{"formula": "Y3PtZn2", "sg": "P-3m1", "xc": "SOGGA11", "density of states within about 0.2 eV of the Fermi level [states/eV per atom]": 0.608}
{"formula": "ordered Cs₁.₅Li₁.₅As", "sg": "R-3m", "xc": "SCAN+rVV10", "electron effective mass [electron masses]": 0.23}
{"formula": "wurtzite CdSe", "sg": "P6₃mc", "case": "(11-20)-plane biaxial strain: -1.5%, cell clamped out of plane", "xc": "PET-OMat-S (machine-learned potential)", "energy relative to the unstrained cell [meV/atom]": 4.463, "mean in-plane stress, positive in tension [GPa]": -1.638}
{"formula": "LuSc₃C₂Cl₄", "sg": "Pm", "xc": "MS-PBEl", "hole mass (harmonic mean over directions) [m_e]": 0.991}
{"formula": "IrRh₃", "sg": "Pmmm", "xc": "LDA", "formation energy [eV per atom]": -0.01}
{"formula": "W₂SO₅", "sg": "P4mm", "case": "(110)-plane biaxial strain: +1.5%, cell clamped out of plane", "xc": "HSE", "calculated smallest direct gap [eV]": 1.841, "energy relative to the unstrained cell [meV/atom]": 4.657, "mean in-plane stress, positive in tension [GPa]": 2.524}
{"formula": "Ba₂ScAgO₄", "sg": "P4/mmm", "xc": "LDA", "static dielectric constant": 19.3}
{"formula": "GeSiC", "sg": "Imm2", "case": "-3% uniaxial strain parallel to [100]", "xc": "GGA-PBEsol", "lowest optical phonon at the zone centre (negative if imaginary) [cm⁻¹]": 121.4}
{"formula": "LiTiPtTl", "sg": "F-43m", "xc": "r²SCAN", "density [g/cm³]": 11.58, "mean distance to the nearest neighbour [Å]": 2.766, "lattice constant a [Å]": 6.388, "mean distance from the Tl site to its 8 nearest neighbours [Å]": 2.766}
{"formula": "HfSe", "sg": "P-6m2", "xc": "r2SCAN+rVV10", "volume [Å³ per atom]": 19.1}
{"formula": "Co₂Ni₃Ag", "sg": "P4/mmm", "case": "-0.75% (001) biaxial strain", "xc": "SevenNet-0 (machine-learned potential)", "energy relative to the unstrained cell [meV/atom]": 0.757, "mean in-plane stress, positive in tension [GPa]": -1.355}
{"formula": "Pb2ZrTiO6", "sg": "Cm", "case": "-4.5% biaxial strain in the (010) plane", "xc": "MACE-MPA-0 (machine-learned potential)", "energy relative to the unstrained cell [meV/atom]": 40.36, "mean in-plane stress, positive in tension [GPa]": -10.66}
{"formula": "beta-Sn", "sg": "I4₁/amd", "case": "+3% uniaxial strain parallel to [110]", "xc": "HSE", "density of states within about 0.2 eV of the Fermi level [states/eV per atom]": 0.432, "mean Fermi velocity [10⁵ m/s]": 14.07}
{"formula": "vacancy-ordered double perovskite Rb₂SnCl₆", "sg": "Fm-3m", "xc": "GGA-PBEsol", "lowest optical phonon at the zone centre (negative if imaginary) [cm⁻¹]": 18.77}
{"formula": "BaSr₃Ni₄Si₄", "sg": "I4mm", "xc": "N12", "density of states within about 0.4 eV of the Fermi level [states/eV per atom]": 0.684}
{"formula": "Zr2NbC2N", "sg": "I4/mmm", "xc": "PBEsol+DMFT", "largest lasting moment of a d shell in the paramagnet [μB]": 0.116, "largest instantaneous moment of a d shell [μB]": 1.623, "mass enhancement of the quasiparticles": 1.046}
{"formula": "antiperovskite Mg₃NBi", "xc": "r²SCAN", "lattice constant a [Å]": 4.396, "density [g/cm³]": 5.785, "mean distance to the nearest neighbour [Å]": 2.380}
{"formula": "Hf3Ir2Cu", "sg": "P4/mmm", "xc": "MS-PBEl", "volume [Å³ per atom]": 16.9}
{"formula": "In₃Ge", "sg": "I4/mmm", "xc": "LDA", "remark": "doubtful", "density of states within about 0.2 eV of the Fermi level [states/eV per atom]": 0.434}
{"formula": "SrAc₂S₂H₄", "sg": "I4/mmm", "xc": "GGA-PBEsol", "lowest optical phonon at the zone centre (negative if imaginary) [cm⁻¹]": 58.14, "mean electronic relative permittivity": 5.948, "long-wavelength refractive index (mean over directions)": 2.439}
{"formula": "MgP₄", "sg": "P2₁/c", "xc": "r2SCAN+D4", "calculated smallest direct gap [eV]": 0.860}
{"formula": "TaTiN₂", "sg": "Cmc2₁", "xc": "r²SCAN", "density [g/cm³]": 10.41, "mean distance to the nearest neighbour [Å]": 2.176, "lattice constant a [Å]": 5.566, "lattice constant b [Å]": 5.827, "lattice constant c [Å]": 5.052, "mean distance from the Ti site to its 6 nearest neighbours [Å]": 2.185}
{"formula": "W₄AlGe", "sg": "I422", "case": "lattice parameters set to Ta₄AlGe values", "xc": "HSE", "remark": "without LO-TO splitting", "highest zone-center phonon [cm⁻¹]": 414}
{"formula": "HfSn3S6Se2", "sg": "R-3m", "xc": "evGW0@r2SCAN", "calculated smallest direct gap [eV]": 1.632}